Formula & Theory & Remark & Surface reaction energy ΔE, each adsorbate in its own cell [eV] \\
\hline
the reaction SiBr(CH3)3* → Si(CH3)3* + Br* on Mo(110) & optB88-vdW//rev-vdW-DF2 & not checked against measurements & -1.60 \\